Calculated properties

Q: What does r2SCAN+rVV10 give for the reaction [C7H8N]* + MoCl5 → Cl* + [C7H8N]MoCl4 at a full inhibitor layer of p-toluidine (bound by toluidine → C7H8N* + ½ H2; 5.6 per nm²) on clean (100)-oriented TiN surface (1.78 nm² cell) (remark: not checked against measurements; from a constrained structure, not a true saddle)?
A: The saddle-point energy relative to the isolated reactants is 6.68 eV.

Task: estimate the rev-vdW-DF2//r2SCAN+rVV10 result for the reaction MoF6 → MoF5* + F* on hexagonal-phase La<sub>2</sub>O<sub>3</sub>(0001) hydroxylated to 10.0 OH groups/nm² (1.20 nm² cell) (remark: r2SCAN+rVV10 missed its lab check on barriers; other bonds change too; the slab has a lower form; the surface has many forms, and lower ones may exist).
Answer: saddle-point energy relative to the isolated reactants -2.32 eV

Task: estimate the r2SCAN+rVV10 result for the reaction O-[C3H9Si]* + Hf(NMe2)4 → O-Hf(NMe2)3* + [C3H9Si]NMe2 (Hf(NMe2)4 = tetrakis(dimethylamido)hafnium) at a full inhibitor layer of (dimethylamino)trimethylsilane (bound by SiMe3(NMe2) → SiC3H9* + C2H6N*; 1.1 per nm²) on Ru(0001) + (2×2)-O_hcp at θ = 1/4 (1.76 nm² cell) (remark: not checked against measurements; a higher saddle may lie on the way; an unconfirmed saddle).
Answer: saddle-point energy relative to the isolated reactants -0.60 eV and energy barrier with respect to the adsorbed state 0.42 eV

Q: What does rev-vdW-DF2//r2SCAN+rVV10 give for the reaction O-H* + Y(MeCp)3 → O-Y(MeCp)2* + MeCpH (Y(MeCp)3 = tris(methylcyclopentadienyl)yttrium) at a full inhibitor layer of aniline (bound by aniline + OH* → C6H6N* + H2O; 4.2 per nm²) on amorphous HfO2 with 6.7 OH per nm² (1.19 nm² cell) (remark: not checked against measurements; a surface atom is drawn up, over an unknown barrier; from a constrained structure, not a true saddle; one patch of a glass that a learned potential made)?
A: The saddle-point energy relative to the isolated reactants is 2.55 eV, the energy barrier with respect to the adsorbed state is 3.31 eV and the inhibitor-induced shift in transition-state energy (inhibited minus uninhibited surface, each at its best site) is 3.37 eV.

Task: estimate the optB88-vdW//r2SCAN+rVV10 result for the reaction MoCl5 → MoCl4* + Cl* at a full inhibitor layer of acetone (bound by acetone → C3H5O* + ½ H2; 4.7 per nm²), less one molecule per cell, on clean W(110) (1.48 nm² cell) (remark: not checked against measurements; the inhibitors move aside, over an unknown barrier).
Answer: saddle-point energy relative to the isolated reactants -2.28 eV, energy barrier with respect to the adsorbed state 0.47 eV, inhibitor-induced shift in transition-state energy (inhibited minus uninhibited surface, each at its best site) 3.71 eV and energy of the adsorbed products relative to the separated reactants -2.34 eV

Q: What does r2SCAN+rVV10 give for the reaction HfCp2Me2 → HfC11H13* + CH3* (HfCp2Me2 = bis(cyclopentadienyl)dimethylhafnium) at a full inhibitor layer of aniline (bound by aniline → C6H6N* + ½ H2; 5.4 per nm²) on clean Cu(111) (1.48 nm² cell) (remark: not checked against measurements; a surface atom is drawn up, over an unknown barrier; the top may be a constrained point on the way into the layer)?
A: The saddle-point energy relative to the isolated reactants is 4.28 eV and the inhibitor-induced shift in transition-state energy (inhibited minus uninhibited surface, each at its best site) is 4.61 eV.

Q: What does rev-vdW-DF2//r2SCAN+rVV10 give for the reaction MoF6 → MoF4* + F* + F* at a full inhibitor layer of butylphosphonic acid (bound by BuPO3H2 → PC4H10O3* + ½ H2; 5.9 per nm²), less one molecule per cell, on clean Mo(110) (1.54 nm² cell) (remark: not checked against measurements; its electronic state is in doubt; other bonds change too; the reference layer relaxed to a lower form; the top may be a constrained point on the way into the layer)?
A: The saddle-point energy relative to the isolated reactants is 1.52 eV.

Q: What does ωB97M-V//r2SCAN+rVV10 give for the reaction O-[C3H9Si]* + SiH2I2 → O-SiH2I* + [C3H9Si]I at a full inhibitor layer of (dimethylamino)trimethylsilane (bound by SiMe3(NMe2) + H* → SiC3H9* + C2H7N; 2.8 per nm²) on amorphous SiO2 with 4.1 OH per nm² (1.45 nm² cell) (remark: not checked against measurements; one patch of a glass that a learned potential made; the slab has a lower form)?
A: The saddle-point energy relative to the isolated reactants is 1.77 eV, the energy barrier with respect to the adsorbed state is 2.27 eV, the energy of the adsorbed products relative to the separated reactants is -0.31 eV and the overall energy change of reaction from isolated reactants to isolated products is 0.15 eV.

Task: estimate the RPBE//r2SCAN+rVV10 result for the reaction O-H* + CoCp2 → O-Co(C5H5)* + CpH (CoCp2 = bis(cyclopentadienyl)cobalt) on Ru(0001) surface covered by disordered RuO<sub>2</sub> with 3.8 OH/nm² (Ru native-oxide model) (1.57 nm² cell) (remark: r2SCAN+rVV10 missed its lab check on barriers; its electronic state is in doubt; one patch of a glass that a learned potential made).
Answer: saddle-point energy relative to the isolated reactants 1.60 eV

Q: What does rev-vdW-DF2//r2SCAN+rVV10 give for the reaction Ru(tmm)(CO)3 → C7H5O3Ru* + H* (by C-H scission, and then H2O leaves to the gas; Ru(tmm)(CO)3 = tricarbonyl(trimethylenemethane)ruthenium) at a full inhibitor layer of 3-hexyne (bound by hexyne + H* → C6H11*; 2.8 per nm²), less one molecule per cell, on wurtzite CoO(0001) with 5.7 bridging OH per nm² (a model of native cobalt oxide) (1.40 nm² cell) (remark: not checked against measurements; from a constrained structure, not a true saddle; the highest top is that of the by-product's leaving; the true top may be higher; this method nearly closes the oxide's gap)?
A: The saddle-point energy relative to the isolated reactants is 1.27 eV, the energy barrier with respect to the adsorbed state is 1.74 eV and the energy of an earlier top, at which the bonds change (relative to the separated reactants) is 0.51 eV.

Q: What does r2SCAN+rVV10 give for the reaction [C6H5N]H* + Ru(EtCp)2 → [C6H5N]Ru(EtCp)* + EtCpH (Ru(EtCp)2 = bis(ethylcyclopentadienyl)ruthenium) at a full inhibitor layer of aniline (bound by aniline → C6H6N* + H*; 2.7 per nm²), less one molecule per cell, on clean a-Al<sub>2</sub>O<sub>3</sub> surface (1.11 nm² cell) (remark: not checked against measurements; one patch of a glass that a learned potential made)?
A: The saddle-point energy relative to the isolated reactants is 2.45 eV, the energy of the adsorbed products relative to the separated reactants is 1.19 eV and the overall energy change of reaction from isolated reactants to isolated products is 1.92 eV.

Q: What does HSE06-D3(BJ)//r2SCAN+rVV10 give for the reaction MoO2Cl2 → MoO2Cl* + Cl* at a full inhibitor layer of aniline (bound by aniline + OH* → C6H6N* + H2O; 4.9 per nm²), less one molecule per cell, on ZnO(0001) (wurtzite, hydroxylated, bridging OH 5.6/nm²) (1.44 nm² cell) (remark: not checked against measurements; the polar slab has an unscreened field; the top may be a constrained point on the way into the layer; the top of the way in, as none of the reaction's own was located)?
A: The saddle-point energy relative to the isolated reactants is -0.12 eV and the inhibitor-induced shift in transition-state energy (inhibited minus uninhibited surface, each at its best site) is 3.54 eV.